We ran DD-r2SCAN on the magnesium-magnesium pair (Mg_Si–Mg_Si) in 4H-SiC (h and k Si sites, moment 3 μB for q = -1 and 2 μB for q = -2, metastable structure for q = -2) (remark: the spin is unsure; the pair isn't bound at some charges; such values missed their lab check) and found that its photoluminescence linewidth at 0 K for recombination of a conduction-band electron with the defect in charge state -1 is 0.43 eV.